Simulation summary

1. intermetallic BaIn<sub>2</sub>Sn<sub>2</sub> (I4/mmm): r²SCAN Re(ε) at 633 nm 1.7, imaginary dielectric function ε<sub>2</sub>(633 nm) 23
2. CaMnO<sub>8</sub>P<sub>2</sub> (C2/m): r²SCAN+U CBM effective mass 17.00 m0
3. Nb<sub>3</sub>AuC (niobium gold carbide) (Cmcm): r²SCAN C<sub>44</sub> 37.2 GPa, C<sub>55</sub> 64.2 GPa, C<sub>66</sub> 107 GPa
4. Sr2MgPt2In3 (Cm): r²SCAN DOS at E<sub>F</sub> 0.40 per eV per atom
5. PtSbTe<sub>4</sub> (P2/m): r²SCAN+rVV10 worst-axis resistivity scaling figure of merit ρ<sub>0</sub> × λ 29.4 ×10⁻¹⁶ Ω m²
6. intermetallic NbCoNiZn (F-43m): r²SCAN total magnetic moment per atom 0.5 Bohr magnetons per atom
7. MgMn<sub>2</sub>I<sub>6</sub> (magnesium manganese iodide) (C2/m): r²SCAN+U+rVV10 total magnetic moment per atom 0.0 Bohr magnetons per atom
8. β-B<sub>2</sub>HfO<sub>5</sub>: r²SCAN ratio of bulk to shear moduli (K/G) 1.63, longitudinal speed of sound 7.98 km s⁻¹, S-wave velocity V<sub>S</sub> 4.64 km s⁻¹, average sound speed v<sub>avg</sub> 5.15 km s⁻¹, Debye temperature θ<sub>D</sub> 751 K, minimum phonon thermal conductivity 2.3 W m-1 K-1
9. LaInOSe2 (Aem2): HSE calculated smallest direct band-gap energy E<sub>g</sub>,dir 1.86 eV, calculated band gap with SOC 1.70 eV, calculated smallest same-k valence-to-conduction gap with SOC 1.71 eV
10. intermetallic GaSn<sub>4</sub> (C2/m): r²SCAN Ga–Ga nearest-neighbor distance 2.73 Å, minimum gallium–tin bond distance d<sub>min</sub> 2.99 Å, Sn–Sn nearest-neighbor distance 3.04 Å
11. intermetallic CaAg (Cmcm): r²SCAN (remark: metallic, and in good metals electrons carry most of the heat) electronic heat conductivity λ<sub>e</sub> at room temperature by the Wiedemann–Franz–Lorenz law 67 W m-1 K-1, ratio of bulk to shear moduli (K/G) 2.61, longitudinal speed of sound 3.56 km s⁻¹, S-wave velocity V<sub>S</sub> 1.79 km s⁻¹, average sound speed v<sub>avg</sub> 2.01 km s⁻¹, Debye temperature θ<sub>D</sub> 200 K, minimum phonon thermal conductivity 0.44 W m-1 K-1
12. Sc8AsSe4S3 (R-3m): r²SCAN imaginary dielectric function ε<sub>2</sub> (interband only) at 0.5 eV 33, imaginary dielectric function ε<sub>2</sub> (interband only) at 0.75 eV 10, imaginary dielectric function ε<sub>2</sub> (interband only) at 1 eV 13, imaginary dielectric function ε<sub>2</sub> (interband only) at 1.25 eV 19, imaginary dielectric function ε<sub>2</sub> (interband only) at 1.5 eV 10, imaginary dielectric function ε<sub>2</sub> (interband only) at 2 eV 4.4
13. C24H14O (P21): r²SCAN+rVV10 2p orbital population per C atom (occupied states) 2.8, normalized first moment of the occupied C 2p projected density of states about the VBM -5.07 eV, 1s orbital population per H atom (occupied states) 0.7, normalized first moment of the occupied H 1s projected density of states about the VBM -6.33 eV, 2p orbital population per O atom (occupied states) 4.6, normalized first moment of the occupied O 2p projected density of states about the VBM -5.76 eV
14. Ti<sub>4</sub>SnS<sub>8</sub> (titanium tin sulfide) (R-3m): r²SCAN bulk modulus B 41 GPa
15. CCl<sub>12</sub>Ti<sub>6</sub> (P1): r²SCAN+U minimum titanium–carbon bond distance d<sub>min</sub> 2.11 Å, minimum titanium–chlorine bond distance d<sub>min</sub> 2.37 Å
16. AuGeTe2 (Pmm2): r²SCAN+rVV10 density of states at the Fermi level with spin-orbit coupling 0.32 per eV per atom